tetragonal PdZnIn4 in P4/mmm, (101) face, 7.4 Å thick film | PET-OMat-S (machine-learned potential) | surface formation energy 0.47 J m⁻²
SrLaCoH6 in F-43m, (110) surface, 7.7 Å film | HISS (remark: doubtful: it includes the strain energy of another functional's geometry) | surface formation energy 0.94 J m⁻²
rhombohedral HgZnSSe in R3m, (11-20) face, 6.0 Å thick film | DFT-r2SCAN | surface formation energy 0.26 J m⁻²
WIr5Al4 in P4/mmm, (110) surface, 6.2 Å film | r²SCAN+D3(BJ)-ATM | surface formation energy 2.77 J m⁻²
CoPt3Ni2 in Cmmm, (010) surface, 17.0 Å film | DFT-PBEsol | surface formation energy 2.54 J m⁻²
cubic ZrCd3 in Pm-3m, (111) face, 15.0 Å thick film | DFT-r2SCAN | surface formation energy 1.13 J m⁻²
trigonal CsKNa2Te2 in P-3m1, (10-10) face, 9.3 Å thick film | DFT-HSE06 | surface formation energy 0.45 J m⁻²
trigonal Ru3Ir2Ni in P3m1, (11-20) face, 8.1 Å thick film | DFT-PBEsol | surface formation energy 3.49 J m⁻²
trigonal Pt3Pd2Zn4 in P-3m1, (10-11) face, 10.1 Å thick film | vdW-DF3-opt2 (remark: doubtful: it includes the strain energy of another functional's geometry) | surface formation energy 1.70 J m⁻²
cubic SrRhAs in P2_13, (001) face, 9.7 Å thick film | optB88-vdW (remark: doubtful: it includes the strain energy of another functional's geometry) | surface formation energy 1.08 J m⁻²
orthorhombic Sc6Rh5Ge in Immm, (001) face, 6.8 Å thick film | DFT-r2SCAN | surface formation energy 1.64 J m⁻²
rhombohedral La2CoCuO6 in R-3, (11-20) face, 10.9 Å thick film | DFT-PBEsol (remark: doubtful: the cell isn't fully relaxed) | surface formation energy 1.03 J m⁻²
Ba4SrZn5 in P4/mmm, (101) surface, 11.6 Å film | r²SCAN+SOC (remark: doubtful: it includes the strain energy of another functional's geometry) | surface formation energy 0.64 J m⁻²
Nb3WMo6 in P21/m, (010) surface, 8.9 Å film | HSE12s (remark: doubtful: it includes the strain energy of another functional's geometry) | surface formation energy 3.14 J m⁻²
trigonal AuSnAs in P3m1, (11-20) face, 3.9 Å thick film | DFT-HSE06 (remark: doubtful: it includes the strain energy of another functional's geometry) | surface formation energy 0.51 J m⁻²
tetragonal Ca2Sc2Sb2P in I4/mmm, (100) face, 4.8 Å thick film | SG4 (remark: doubtful: it includes the strain energy of another functional's geometry) | surface formation energy 0.68 J m⁻²
trigonal HfNbWC3 in P3m1, (11-20) face, 7.9 Å thick film | r²SCAN+D3(BJ) | surface formation energy 3.55 J m⁻²
orthorhombic YNiGe3 in Cmmm, (100) face, 8.1 Å thick film | DFT-HSE06 (remark: doubtful: it includes the strain energy of another functional's geometry) | surface formation energy 1.23 J m⁻²
tetragonal Nb7Mo in I4/mmm, (100) face, 11.5 Å thick film | optB88-vdW (remark: doubtful: it includes the strain energy of another functional's geometry) | surface formation energy 2.36 J m⁻²
cubic YScPd2 in Fm-3m, (110) face, 9.5 Å thick film | vdW-DF3-opt1 (remark: doubtful: it includes the strain energy of another functional's geometry) | surface formation energy 1.25 J m⁻²
tetragonal AgIn8 in I4/mmm, (101) face, 8.2 Å thick film | DFT-HSE06 (remark: doubtful: it includes the strain energy of another functional's geometry) | surface formation energy 0.37 J m⁻²
hexagonal LaNi2Ga in P6_3/mmc, (10-10) face, 7.2 Å thick film | DFT-r2SCAN | surface formation energy 1.64 J m⁻²
CaLaPd4Ge2 in P-6m2, (11-20) surface, 8.7 Å film | PET-OMat-S (machine-learned potential) | surface formation energy 0.93 J m⁻²
rhombohedral Sc2PBi in R-3m, (11-20) face, 7.6 Å thick film | DFT-PBEsol | surface formation energy 1.24 J m⁻²